{"formula": "CaMg₂Pd₂Ge₂", "sg": "R3̄m", "xc": "r2SCAN", "L* (CIELAB colour)": 73, "a*": 13, "b* (CIELAB color)": 13, "colour coordinate C* (CIELAB)": 18}
{"formula": "Pd4AuSb", "sg": "C2/m", "xc": "r2SCAN", "L* (CIELAB colour)": 82, "a*": 1, "b* (CIELAB color)": 6, "colour coordinate C* (CIELAB)": 6}
{"formula": "La₃Ir₂Ga₄", "sg": "C2/m", "xc": "r2SCAN", "L* (CIELAB colour)": 75, "a*": 6, "b* (CIELAB color)": 4, "colour coordinate C* (CIELAB)": 7}
{"formula": "Cr2Al", "sg": "I4/mmm", "xc": "r2SCAN", "L* (CIELAB colour)": 77, "a*": -2, "b* (CIELAB color)": -2, "colour coordinate C* (CIELAB)": 3}
{"formula": "Y₈CAs₃Te₄", "sg": "R3̄m", "xc": "r²SCAN+rVV10", "L* (CIELAB colour)": 63, "a*": -2, "b* (CIELAB color)": 0.00, "colour coordinate C* (CIELAB)": 2}
{"formula": "Y₃NiIn₂Ga₃", "sg": "P6̄2m", "xc": "r2SCAN", "L* (CIELAB colour)": 77, "a*": -5, "b* (CIELAB color)": 2, "colour coordinate C* (CIELAB)": 5}
{"formula": "CrMn₂SbN", "sg": "P4/mmm", "xc": "r2SCAN", "L* (CIELAB colour)": 78, "a*": 0.00, "b* (CIELAB color)": 5, "colour coordinate C* (CIELAB)": 5}
{"formula": "CePd2Al3", "sg": "P6/mmm", "xc": "r2SCAN", "L* (CIELAB colour)": 73, "a*": 10, "b* (CIELAB color)": 8, "colour coordinate C* (CIELAB)": 13}
{"formula": "Ba2AgAu", "sg": "P21/m", "xc": "r2SCAN", "L* (CIELAB colour)": 78, "a*": -2, "b* (CIELAB color)": 20, "colour coordinate C* (CIELAB)": 20}
{"formula": "BaAu₂ZnAl", "sg": "I4̄m2", "xc": "r2SCAN", "L* (CIELAB colour)": 84, "a*": 1, "b* (CIELAB color)": 0.00, "colour coordinate C* (CIELAB)": 1}
{"formula": "ScNi₈", "sg": "I4/mmm", "xc": "r2SCAN", "L* (CIELAB colour)": 82, "a*": -1, "b* (CIELAB color)": 3, "colour coordinate C* (CIELAB)": 3}
{"formula": "Ag₃Zn₂Al₆", "sg": "R3̄m", "xc": "r2SCAN", "L* (CIELAB colour)": 92, "a*": 1, "b* (CIELAB color)": 0.00, "colour coordinate C* (CIELAB)": 1}
{"formula": "YNi₂Pt₃", "sg": "P6/mmm", "xc": "r2SCAN", "L* (CIELAB colour)": 83, "a*": 1, "b* (CIELAB color)": 2, "colour coordinate C* (CIELAB)": 2}
{"formula": "LaMg₁₁Pd", "sg": "C2/m", "xc": "r2SCAN", "L* (CIELAB colour)": 88, "a*": 1, "b* (CIELAB color)": 4, "colour coordinate C* (CIELAB)": 4}
{"formula": "HfCu12", "sg": "I4/mmm", "xc": "r2SCAN", "L* (CIELAB colour)": 82, "a*": 4, "b* (CIELAB color)": -2, "colour coordinate C* (CIELAB)": 5}
{"formula": "SrMg4Au5", "sg": "P4/mmm", "xc": "r2SCAN", "L* (CIELAB colour)": 90, "a*": -3, "b* (CIELAB color)": -2, "colour coordinate C* (CIELAB)": 4}